Formula, Space group, Case, Method, Remark, Binding energy (positive for attraction) [eV]
Cu (copper), Fm-3m, "Rh_Cu + O_i defect complex, 2.06 Å pair in a 108-site cell, 4 host atoms common to both first shells, O–Cu coordination number 5", DFT-r2SCAN, not checked against measurements, -0.257